Computed values

Calculations on an ordered monolayer of the silanetriol C6H7F9O3Si (O-H* + R-Si(OH)3 → O-Si(OH)2R* + H2O, R = 1H,1H,2H,2H-perfluorohexyl) on hydroxylated (0001) surface of α-Al2O3 with a bridging OH coverage of 15.3 per nm² (3.41 molecules/nm², 2 per cell) with r2SCAN+rVV10 on rev-vdW-DF2 geometries (remark: this kind of calculation missed its lab check; such changes were mostly too negative; the silanes aren't cross-linked) yield a ΔWF upon coating (vacuum-level offset, band bending not included) of 1.35 eV.

Calculations on an ordered monolayer of the carboxylic acid C19H38O2 (R-COOH → RCOO* + H*, R = octadecyl, H* on a surface anion) on bare m-ZrO2(001) surface (2.48 molecules/nm², 2 per cell) with rev-vdW-DF2 (remark: this kind of calculation missed its lab check; such changes were mostly too negative; the surface may rebuild to a lower form; includes a rearrangement of the surface) yield a ΔWF upon coating (vacuum-level offset, band bending not included) of -1.26 eV.

With BEEF-vdW on rev-vdW-DF2 geometries, we obtain for an ordered monolayer of the alcohol C10H5F17O (R-OH → RO* + H*, R = 1H,1H,2H,2H-perfluorodecyl, H* on a surface anion) on bare m-HfO2(001) surface (2.53 molecules/nm², 2 per cell) (remark: this kind of calculation missed its lab check; such changes were mostly too negative; the surface may rebuild to a lower form) a ΔWF upon coating (vacuum-level offset, band bending not included) of -0.79 eV.

Calculations on an ordered monolayer of the phosphonic acid C12H24F3O3P (R-PO(OH)2 → RPO3H* + ½ H2, R = 12,12,12-trifluorododecyl) on clean Co(0001) single-crystal surface (3.17 molecules/nm², 1 per cell) with r2SCAN+rVV10 on rev-vdW-DF2 geometries (remark: this kind of calculation missed its lab check; such changes were mostly too negative) yield an overlayer-induced change in work function ΔW of -0.32 eV.

With optB88-vdW on rev-vdW-DF2 geometries, we obtain for an ordered monolayer of the phosphonic acid C10H6F17O3P (R-PO(OH)2 → RPO3H* + ½ H2, R = 1H,1H,2H,2H-perfluorodecyl) on bare Ir(111) (2.62 molecules per nm², 1 per cell) (remark: this kind of calculation missed its lab check; such changes were mostly too negative; noisy by about 0.05 eV) an overlayer-induced change in work function ΔW of -1.32 eV.

Calculations on an ordered monolayer of the alcohol C4H10O (R-OH → RO* + H*, R = butyl, H* on a surface anion) on bare tetragonal SrTiO3(001), TiO2-ended (3.3 molecules/nm², 1 per cell) with optB88-vdW on rev-vdW-DF2 geometries (remark: this kind of calculation missed its lab check; such changes were mostly too negative) yield a ΔWF upon coating (vacuum-level offset, band bending not included) of -0.69 eV.

With optB88-vdW on rev-vdW-DF2 geometries, we obtain for an ordered monolayer of the phosphonic acid C11H25O3P (R-PO(OH)2 → RPO3H* + ½ H2, R = undecyl) on clean Ag(111) single-crystal surface (3.97 molecules/nm², 2 per cell) (remark: this kind of calculation missed its lab check; such changes were mostly too negative; noisy by about 0.05 eV) an overlayer-induced change in work function ΔW of -0.47 eV.

With optB88-vdW on rev-vdW-DF2 geometries, we obtain for an ordered monolayer of the phosphonic acid C7H9O3P (R-PO(OH)2 → RPO3H* + ½ H2, R = benzyl) on clean W(110) single-crystal surface (4.04 molecules/nm², 2 per cell) (remark: this kind of calculation missed its lab check; such changes were mostly too negative; noisy by about 0.05 eV) an overlayer-induced change in work function ΔW of -2.42 eV.